crystal  space group  case  theory  fractional contribution of the defect's boron atom to the kinetic energy of the mode  modal KE fraction (N neighbour, 1.53 Å from defect B)  modal KE fraction (N neighbour, 1.49 Å from defect B)  modal KE fraction (N neighbour, 1.55 Å from defect B)  angle between the c axis and the displacement of the defect B atom [deg]
wurtzite GaN  P6₃mc  magnesium-boron pair (Mg_Ga–B_Ga), charge 0, C1 symmetry, local vibrational mode: the 2nd highest of 9  DFT-r2SCAN  0.60  0.23  0.05  0.04  31